With DFT-PBEsol, we obtain for TiSiO₄ (Pmc2₁, orthorhombic) a cell volume per atom of 19 A^3/atom.
Calculations on In₄Al₂P₃Sb₃ (P3m1, trigonal) (uniaxial strain ∥ [0001]: +0.75%) with DFT-PBE yield an E_strained − E_unstrained of 0.449 meV atom⁻¹ and a uniaxial tensile stress (negative in compression) of 0.656 GPa.
With DFT-PBE, we obtain for HfZr2Ni3Al3 (Amm2) (+4.5% biaxial strain in the (001) plane) an a of 3.665 Å, a lattice parameter b of 12.41 Å, a c of 6.621 Å, a D_calc of 6.812 g/cc, a mean NN distance of 2.573 Å and a shortest Hf–neighbor distance in the first coordination shell of 2.708 Å.
Calculations on ScAgBr₄ (P2/m, monoclinic) with DFT (LDA) yield a lowest Γ-point phonon frequency excluding acoustic modes (imaginary reported as negative) of 37.40 cm⁻¹.